{"compound": "the gas-phase dissociative electron attachment e⁻ + HfCp(NMe2)3 → HfCp(NMe2)2⁻ + NMe2", "method": "PBE0-D3(BJ)//ωB97X-D3(BJ)", "remark": "not checked against measurements", "minimum energy thermochemically required for the reaction at 0 K [eV]": 3.72}
{"compound": "gaseous AsH2(OtBu)⁺", "system": "doublet, cation of: (tert-butoxy)arsine", "method": "ωB97X-D3(BJ)", "remark": "the ion is at best metastable", "Hirshfeld charge q(As) [e]": 0.59, "stockholder (Hirshfeld) charge on each H atom attached solely to the central As [e]": 0.09, "net charge on the t-BuO group from Hirshfeld population analysis [e]": 0.25, "Hirshfeld spin population on the As atom": 0.56, "Hirshfeld atomic spin population of each lone hydrogen atom on the central arsenic": 0.06, "spin population on t-BuO (Hirshfeld)": 0.31}
{"compound": "Si(100)-(2×1) slab with one NH2 at the same end of every dimer in a row and one H at the opposite end", "system": "C atom (in C2H4O2; bonded to 2 O and C, and to Si of the surface) of reacted acetic acid (inserted into a surface Si-Si bond), at a coverage of 0.85/nm²", "method": "r2SCAN+rVV10", "remark": "other products may be lower", "smallest bond length d(C–O) [angstrom]": 1.41, "max. C-O bond distance [angstrom]": 1.42, "C-C bond distance [angstrom]": 1.52, "adsorbate–substrate bond distance d(C–Si) [angstrom]": 1.95, "perpendicular height above the outermost heavy atom of the adsorbate-free substrate [angstrom]": -0.2}
{"compound": "amorphous InGaZnO4 generated with a cooling rate of 3 K/ps", "system": "O atom (bonded to 2 In, 1 Ga and 1 Zn; 2.72 Å from the defect) at an O vacancy (charge +2; the missing O was bonded to 1 In, 2 Ga and 1 Zn; nearest metals In at 2.2 Å, Zn at 2.4 Å, Ga at 2.5 Å, Ga at 2.8 Å and In at 3.1 Å)", "method": "HSE06 on r2SCAN geometries", "remark": "such values missed their lab check; a learned potential made the glass", "¹⁷O C_Q [MHz]": -4.03}